Calculations on Mn2Ge [#194] (under biaxial strain of +1.5% in the (0001) plane) with PBEsol yield an ε⊥ (normal to the (0001) plane) of -0.351 %.

With r2SCAN, we obtain for HfGeSi2O8 [#143] (under biaxial strain of -1.6% in the (0001) plane) an ε⊥ (normal to the (0001) plane) of 0.482 %.